crystal	symmetry	theory	result
monoclinic Sc6N5	No. 12	phonons alone in r2SCAN, at 300 K	electron mean free path λ (300 K) 14.7 nm; electron-phonon resistivity ρe-ph at room temperature 18.74 μΩ·cm
L21 ScNi2Al	-	phonons alone in r2SCAN, at 300 K	electron mean free path λ (300 K) 7.3 nm; electron-phonon resistivity ρe-ph at room temperature 13.32 μΩ·cm
rhombohedral zirconium monoboride	No. 166	phonons alone in PBEsol, at 300 K	electron mean free path λ (300 K) 11.6 nm
rhombohedral TiMo4	No. 166	phonons alone in r2SCAN, at 300 K	electron mean free path λ (300 K) 15.1 nm; electron-phonon resistivity ρe-ph at room temperature 7.56 μΩ·cm
tetragonal Zr4RhGa	No. 97	phonons alone in PBEsol, at 300 K	electron mean free path λ (300 K) 2.3 nm
δ′-dititanium nitride	-	phonons alone in r2SCAN, at 300 K	electron mean free path λ (300 K) 5.2 nm; electron-phonon resistivity ρe-ph at room temperature 38.29 μΩ·cm
orthorhombic ScPdGa	No. 62	phonons alone in r2SCAN, at 300 K	electron mean free path λ (300 K) 3.92 nm; phonon-limited electrical resistivity at room temperature (r2SCAN, including any spin-orbit correction) 40.57 μΩ·cm
YTe3	Cmcm	phonons alone in PBEsol, at 300 K	electron mean free path λ (300 K) 11.8 nm
orthorhombic BaCaAg3	No. 63	phonons alone in r2SCAN, at 300 K	electron mean free path λ (300 K) 11.7 nm; phonon-limited electrical resistivity at room temperature (r2SCAN, including any spin-orbit correction) 18.68 μΩ·cm
Ag3Cd2	Fdd2	phonons alone in r2SCAN, at 300 K	electron mean free path λ (300 K) 22.3 nm; phonon-limited electrical resistivity at room temperature (r2SCAN, including any spin-orbit correction) 5.81 μΩ·cm
cubic LiMg3Pb2	No. 224	phonons alone in PBEsol, at 300 K	electron mean free path λ (300 K) 6.4 nm
Ti2AlC MAX phase	No. 194	phonons alone in PBEsol, at 300 K	electron mean free path λ (300 K) 15.9 nm
orthorhombic Sc2BiTe	No. 57	the Boltzmann equation for a metal (on r2SCAN's electron-phonon coupling, with PBEsol's spin-orbit correction)	electron mean free path λ (300 K) 8.1 nm; electron-phonon resistivity ρe-ph at room temperature 30.80 μΩ·cm; line resistivity at 8 nm linewidth and 300 K (square cross-section, r2SCAN with any spin-orbit coupling correction) 38.7 μΩ·cm; r2SCAN Drude scattering time τ of electrons at room temperature, including any SOC correction 18.3 fs; resistivity anisotropy ρ_max/ρ_min (r2SCAN, with any spin-orbit correction) 1.79; phonon-limited resistivity at room temperature along the most conductive direction (r2SCAN, with any spin-orbit correction) 22.31 μΩ·cm